Calculated properties

Calculations on Ir-193 Moessbauer spectrometry of Hf<sub>4</sub>Ru<sub>3</sub>Ir [I4/mmm] with r²SCAN yield a δ<sub>IS</sub> (Ir, rel. to Ir metal) of 1.33 mm/s.